crystal	space group	case	theory	remark	result
BiSeI	Pnma	conduction electrons	r²SCAN+SOC	The undoped crystal's own electrons and holes change the coefficient by 10 μV/K or more up to 10¹⁸ per cm³ at 900 K, and the second set's often at heavier doping and lower temperature too. Those values hang on the gap, and on giving electrons and holes the same relaxation time. r2SCAN usually makes a gap too narrow. HSE06 gives these bands a gap of 1.39 eV	S at carrier concentration 1e+18 cm⁻³ and T = 900 K -559 μV K⁻¹; S at carrier concentration 1e+19 cm⁻³ and T = 900 K -462 μV K⁻¹; S at carrier concentration 1e+20 cm⁻³ and T = 900 K -265 μV K⁻¹; S at carrier concentration 1e+21 cm⁻³ and T = 900 K -73 μV K⁻¹
YGaO3	C2/c	holes	r²SCAN+SOC	-	S at carrier concentration 1e+18 cm⁻³ and T = 900 K 760 μV K⁻¹; S at carrier concentration 1e+19 cm⁻³ and T = 900 K 562 μV K⁻¹; S at carrier concentration 1e+20 cm⁻³ and T = 900 K 364 μV K⁻¹; S at carrier concentration 1e+21 cm⁻³ and T = 900 K 172 μV K⁻¹
Li2ZnSn	Fm-3m	holes	r²SCAN+SOC	The undoped crystal's own electrons and holes change the coefficient by 10 μV/K or more up to 10²¹ per cm³ at 300 K, up to 10²¹ at 600 K and up to 10²¹ at 900 K, and the second set's often at heavier doping and lower temperature too. Those values hang on the overlap, and on giving electrons and holes the same relaxation time. r2SCAN can close a real gap. HSE06 gives these bands no gap	S at carrier concentration 1e+18 cm⁻³ and T = 900 K 7 μV K⁻¹; S at carrier concentration 1e+19 cm⁻³ and T = 900 K 7 μV K⁻¹; S at carrier concentration 1e+20 cm⁻³ and T = 900 K 7 μV K⁻¹; S at carrier concentration 1e+21 cm⁻³ and T = 900 K 7 μV K⁻¹
In2S3	I4_1md	holes	r²SCAN+SOC	-	S at carrier concentration 1e+18 cm⁻³ and T = 900 K 766 μV K⁻¹; S at carrier concentration 1e+19 cm⁻³ and T = 900 K 568 μV K⁻¹; S at carrier concentration 1e+20 cm⁻³ and T = 900 K 370 μV K⁻¹; S at carrier concentration 1e+21 cm⁻³ and T = 900 K 177 μV K⁻¹
chalcopyrite BeGeAs2	-	conduction electrons	HSE06+SOC	-	S at carrier concentration 1e+18 cm⁻³ and T = 900 K -609 μV K⁻¹; S at carrier concentration 1e+19 cm⁻³ and T = 900 K -415 μV K⁻¹; S at carrier concentration 1e+20 cm⁻³ and T = 900 K -236 μV K⁻¹; S at carrier concentration 1e+21 cm⁻³ and T = 900 K -130 μV K⁻¹
CaZn2P2	P-3m1	conduction electrons	HSE06+SOC	-	S at carrier concentration 1e+18 cm⁻³ and T = 900 K -665 μV K⁻¹; S at carrier concentration 1e+19 cm⁻³ and T = 900 K -467 μV K⁻¹; S at carrier concentration 1e+20 cm⁻³ and T = 900 K -273 μV K⁻¹; S at carrier concentration 1e+21 cm⁻³ and T = 900 K -108 μV K⁻¹
Zn5SeS4	P3m1	holes	r²SCAN+SOC	-	S at carrier concentration 1e+18 cm⁻³ and T = 900 K 576 μV K⁻¹; S at carrier concentration 1e+19 cm⁻³ and T = 900 K 381 μV K⁻¹; S at carrier concentration 1e+20 cm⁻³ and T = 900 K 206 μV K⁻¹; S at carrier concentration 1e+21 cm⁻³ and T = 900 K 73 μV K⁻¹
orthorhombic KCN	Pmmn	conduction electrons	HSE06+SOC	-	S at carrier concentration 1e+18 cm⁻³ and T = 900 K -740 μV K⁻¹; S at carrier concentration 1e+19 cm⁻³ and T = 900 K -542 μV K⁻¹; S at carrier concentration 1e+20 cm⁻³ and T = 900 K -347 μV K⁻¹; S at carrier concentration 1e+21 cm⁻³ and T = 900 K -177 μV K⁻¹
Cu2CdSiTe2Se2	Fmm2	holes	HSE06+SOC	-	S at carrier concentration 1e+18 cm⁻³ and T = 900 K 650 μV K⁻¹; S at carrier concentration 1e+19 cm⁻³ and T = 900 K 462 μV K⁻¹; S at carrier concentration 1e+20 cm⁻³ and T = 900 K 281 μV K⁻¹; S at carrier concentration 1e+21 cm⁻³ and T = 900 K 136 μV K⁻¹
CsAlF4·2H2O	C2/c	conduction electrons	r²SCAN+SOC	-	S at carrier concentration 1e+18 cm⁻³ and T = 900 K -549 μV K⁻¹; S at carrier concentration 1e+19 cm⁻³ and T = 900 K -352 μV K⁻¹; S at carrier concentration 1e+20 cm⁻³ and T = 900 K -167 μV K⁻¹
Bi2WO6	C2/m	conduction electrons	HSE06+SOC	-	S at carrier concentration 1e+18 cm⁻³ and T = 900 K -757 μV K⁻¹; S at carrier concentration 1e+19 cm⁻³ and T = 900 K -558 μV K⁻¹; S at carrier concentration 1e+20 cm⁻³ and T = 900 K -360 μV K⁻¹; S at carrier concentration 1e+21 cm⁻³ and T = 900 K -161 μV K⁻¹
CuBSe2	C2/m	holes	r²SCAN+SOC	The undoped crystal's own electrons and holes change the coefficient by 10 μV/K or more up to 10²¹ per cm³ at 300 K, up to 10²¹ at 600 K and up to 10²¹ at 900 K, and the second set's often at heavier doping and lower temperature too. Those values hang on the overlap, and on giving electrons and holes the same relaxation time. r2SCAN can close a real gap	S at carrier concentration 1e+18 cm⁻³ and T = 900 K 13 μV K⁻¹; S at carrier concentration 1e+19 cm⁻³ and T = 900 K 13 μV K⁻¹; S at carrier concentration 1e+20 cm⁻³ and T = 900 K 15 μV K⁻¹; S at carrier concentration 1e+21 cm⁻³ and T = 900 K 25 μV K⁻¹
scheelite-type SrMoO4	I4_1/a	conduction electrons	r²SCAN+SOC	-	S at carrier concentration 1e+18 cm⁻³ and T = 900 K -790 μV K⁻¹; S at carrier concentration 1e+19 cm⁻³ and T = 900 K -592 μV K⁻¹; S at carrier concentration 1e+20 cm⁻³ and T = 900 K -395 μV K⁻¹; S at carrier concentration 1e+21 cm⁻³ and T = 900 K -206 μV K⁻¹
glaserite-type K3HoV2O8	-	holes	r²SCAN+SOC	-	S at carrier concentration 1e+18 cm⁻³ and T = 900 K 854 μV K⁻¹; S at carrier concentration 1e+19 cm⁻³ and T = 900 K 656 μV K⁻¹; S at carrier concentration 1e+20 cm⁻³ and T = 900 K 458 μV K⁻¹; S at carrier concentration 1e+21 cm⁻³ and T = 900 K 259 μV K⁻¹
Ba5Bi2O2	C2/m	holes	r²SCAN+SOC	The undoped crystal's own electrons and holes change the coefficient by 10 μV/K or more up to 10¹⁹ per cm³ at 900 K, and the second set's often at heavier doping and lower temperature too. Those values hang on the gap, and on giving electrons and holes the same relaxation time. r2SCAN usually makes a gap too narrow. HSE06 gives these bands a gap of 1.11 eV	S at carrier concentration 1e+18 cm⁻³ and T = 900 K 77 μV K⁻¹; S at carrier concentration 1e+19 cm⁻³ and T = 900 K 508 μV K⁻¹; S at carrier concentration 1e+20 cm⁻³ and T = 900 K 335 μV K⁻¹; S at carrier concentration 1e+21 cm⁻³ and T = 900 K 136 μV K⁻¹
Cu2InGaSe4	I-4	holes	r²SCAN+SOC	The undoped crystal's own electrons and holes change the coefficient by 10 μV/K or more up to 10¹⁹ per cm³ at 600 K and up to 10²⁰ at 900 K, and the second set's often at heavier doping and lower temperature too. Those values, of which some even have their sign reversed, hang on the gap, and on giving electrons and holes the same relaxation time. r2SCAN usually makes a gap too narrow. HSE06 gives these bands a gap of 1.03 eV	S at carrier concentration 1e+18 cm⁻³ and T = 900 K -112 μV K⁻¹; S at carrier concentration 1e+19 cm⁻³ and T = 900 K 61 μV K⁻¹; S at carrier concentration 1e+20 cm⁻³ and T = 900 K 327 μV K⁻¹; S at carrier concentration 1e+21 cm⁻³ and T = 900 K 164 μV K⁻¹